amorphous In-Ga-O with In:Ga = 1:5, Ga atom (bonded to 5 O; 2.59 Å from the defect) at interstitial H (charge +1; as a hydroxyl; nearest metals Ga at 2.5 Å, In at 2.6 Å, Ga at 2.6 Å, In at 2.6 Å and Ga at 2.7 Å) | r2SCAN (remark: such values missed their lab check; a learned potential made the glass) | quadrupole coupling C_Q of ⁷¹Ga: 9.3 MHz | field-gradient asymmetry η: 0.86